Computed values

## Ag1 In1 Te4 Zn2(110) (space group I-42m)
r²SCAN+rVV10 results
surface energy: 0.41 J/m²

## Ca2Hf3O8 (space group C2/m), (31-1) surface
r²SCAN results
surface energy: 0.98 J/m²

## Sm4Be2Al2O11 (space group C2), (100) surface
r²SCAN results
surface energy: 1.32 J/m²

## Na3TaSe4 (space group I-43m), (411) surface
r²SCAN+rVV10 results
surface energy: 0.39 J/m²

## LaAgTi2O6 (space group R32), (10-14) surface
r²SCAN results
surface energy: 0.98 J/m²

## Mg4 O16 Te1 W3(001) (space group C2)
r²SCAN results
surface energy: 0.79 J/m²

## HfMnAs2 (space group P3m1), (0001) surface
r²SCAN results
remark: may be polar
surface energy: 0.70 J/m²

## orthorhombic WO2(111)
r²SCAN+U results
surface energy: 1.45 J/m²

## Bi1 K1 O5 S1(211) (space group I-4)
r²SCAN results
surface energy: 0.15 J/m²

## hcp Ir(0001) (space group P63/mmc)
r²SCAN results
surface energy: 2.36 J/m²

## Hf1 Mg2 O4(001) (space group P4122)
r²SCAN+rVV10 results
surface energy: 1.57 J/m²

## SrScC3 (space group C2/m), (001) surface
r²SCAN+rVV10 results
surface energy: 0.29 J/m²

## InAlO3 (space group C2/m), (100) surface
GGA-PBEsol results
surface energy: 0.49 J/m²

## S1 Zn1(01-15) (space group R3m)
r²SCAN results
remark: may be polar
surface energy: 1.05 J/m²

## Re3 W1 Zr2(10-14) (space group R-3)
r²SCAN results
surface energy: 3.10 J/m²

## K2 Sc6 Se9(2-1-12) (space group P-31m)
r²SCAN results
surface energy: 0.40 J/m²

## ordered Mg0.3Zn0.7F2(10-5) (space group P2/m)
r²SCAN results
surface energy: 0.63 J/m²

## BaLaPd4GeSi3 (space group P21/m), (10-2) surface
GGA-PBEsol results
surface energy: 1.15 J/m²

## Be1 O4 W1(10-10) (space group P3121)
r²SCAN results
remark: perhaps lowered by a distortion
surface energy: 0.62 J/m²

## Rh1 Ru3(101) (space group Amm2)
r²SCAN results
surface energy: 3.01 J/m²

## PbIn16Se7S16 (space group P1), (10-1) surface
r²SCAN results
remark: perhaps lowered by a distortion
surface energy: 0.38 J/m²

## Cd2Si2AsP3 (space group C2), (001) surface
r²SCAN results
surface energy: 0.85 J/m²

## Ga1 Ni2 Si3(110) (space group C2221), non-spin-polarized
r²SCAN results
surface energy: 1.50 J/m²

## MgAuTe2 (space group P-3m1), (10-10) surface
r²SCAN+rVV10 results
remark: perhaps lowered by a distortion
surface energy: 0.30 J/m²

## CsCl-type IrGa(210) (space group Pm-3m)
r²SCAN results
surface energy: 1.42 J/m²

## W5Si6 (space group I4/mmm), (112) surface
r²SCAN results
surface energy: 2.54 J/m²

## Ni1 O4 Rb1 V1(0001) (space group R-3)
r²SCAN+U results
surface energy: 0.14 J/m²

## Al3 Co1 O6(01-15) (space group R-3c), non-spin-polarized
r²SCAN+U results
surface energy: 2.21 J/m²

## La3 Pb1 S12 Sb4(210) (space group P1)
r²SCAN+rVV10 results
surface energy: 0.51 J/m²

## Mo3 N6 Ti2(0001) (space group P63/mcm)
r²SCAN results
surface energy: 2.00 J/m²

## Al1 As2 Li3(010) (space group Cmce)
r²SCAN results
surface energy: 0.61 J/m²

## AcAsSe (space group Pnma), (001) surface
r²SCAN results
surface energy: 0.46 J/m²